Calculated properties

PET-OMat-S (machine-learned potential) predicts that CaLa2AgAu5 in Amm2 has an E_f of -0.72 eV/atom.
HSE06 predicts that a (001) slab of Pt-Au-Ag compound Pt2Au3Ag2 in #12 (17.0 Å film) has a work function φ of 4.72 eV.